Formula; Case; Functional; WBI of the Cr–O bond to the ligand's carboxyl group; Chromium–oxo Wiberg bond order (WBO); Bond order between chromium and coordinated OH⁻ from Wiberg analysis
[CrO2(C3H3O4)(OH)](aq); "tetrahedral, singlet, ligand bound by 1 carboxyl O, protonated at carboxyl O; ligand, in any protonation state: malonate"; ωB97M-V/SMD//B3LYP-D4 with no outer waters; 0.65; 1.84; 0.93